Simulation summary

Within r2SCAN+D3(BJ), Te₂Se (R3m) is found to have a lowest optical phonon at the zone centre (negative if imaginary) of 79.38 cm⁻¹, a mean lattice thermal conductivity at 300 K of 2.193 W/(m K), a lattice thermal conductivity across the c axis at 300 K of 2.872 W/(m K), a lattice thermal conductivity along the c axis at 300 K of 0.836 W/(m K) and a mean lattice thermal conductivity at 300 K with a single isotope of each element of 2.204 W/(m K).
Within N12, FeRh2In (P4/mmm) is found to have a lowest optical phonon at the zone centre (negative if imaginary) of 136.6 cm⁻¹.
Within DFT-r2SCAN, Rb3WO3F3 (R3) (+4.5% shear strain between [1-100] and [11-20]) is found to have a lowest optical phonon at the zone centre (negative if imaginary) of 44.29 cm⁻¹, a mean electronic relative permittivity of 2.411 and a long-wavelength refractive index (mean over directions) of 1.553.
Cd₃Zn₃S₂Se₄ (P3m1) (ε_[1-100] = -0.8%, uniaxial) was studied in DFT-HSE06, where its lowest optical phonon at the zone centre (negative if imaginary) equals 25.81 cm⁻¹.
TiCuAl₂ (P4/mmm) (constrained to the ScCuAl₂ lattice) was studied in DFT-PBEsol, where its lowest optical phonon at the zone centre (negative if imaginary) equals 117.8 cm⁻¹.
Ge₅Si₂C (P3m1) (ε_[11-20] = -1.5%, uniaxial) was studied in SevenNet-0 (machine-learned potential), where its lowest optical phonon at the zone centre (negative if imaginary) equals 48.97 cm⁻¹.
Rb₂GeClBr₃ (Immm) was studied in DFT-PBEsol, where its lowest optical phonon at the zone centre (negative if imaginary) equals -39.29 cm⁻¹.
AgSn₂ (Fm-3m) (+0.8% (111) biaxial strain) was studied in HSEsol, where its lowest optical phonon at the zone centre (negative if imaginary) equals 90.69 cm⁻¹.
Na₂ZnSiS₂Se₂ (Fmm2) (+2.4% (010) biaxial strain) was studied in DFT-PBEsol, where its lowest optical phonon at the zone centre (negative if imaginary) equals 63.01 cm⁻¹, its mean electronic relative permittivity equals 4.784 and its long-wavelength refractive index (mean over directions) equals 2.187.
ordered Ga₂.₅Al₀.₅N₂As (P3m1) (constrained to the Ga₅AlN₄P₂ lattice) was studied in DFT-r2SCAN, where its lowest optical phonon at the zone centre (negative if imaginary) equals 40.09 cm⁻¹.
ordered Cd₀.₂₅Hg₀.₂₅Zn₀.₅S (R3m) (ε_[11-20] = -4.5%, uniaxial) was studied in DFT-HSE06, where its lowest optical phonon at the zone centre (negative if imaginary) equals 27.94 cm⁻¹.
Ta₆Cr₂MoCo₃ (Immm) was studied in DFT-r2SCAN, where its lowest optical phonon at the zone centre (negative if imaginary) equals 98.97 cm⁻¹.